DFT results

N substituting for O (next to 1 W) in tetragonal WO3 [P4/ncc] (4.17% N) was studied in r2SCAN (remark: doubtful), where its maximum atom-resolved spin moment equals 0.449 μ_B.
The point defect Li_Ni (site 1 of 2) in rhombohedral ordered NiZr0.5Ti0.5O3 [R3] (substituted fraction x = 1/8) was studied in PBE, where its maximum atom-resolved spin moment equals 1.461 μ_B.
trigonal Mg8Zn4O11Cl [P3m1] was studied in PBE (remark: doubtful), where its maximum atom-resolved spin moment equals 0.011 μ_B.
The neutral point defect Va_Al in trigonal ordered Ga0.5Al0.5N [P3m1] (36-atom supercell) was studied in PBEsol, where its maximum atom-resolved spin moment equals 0.448 μ_B.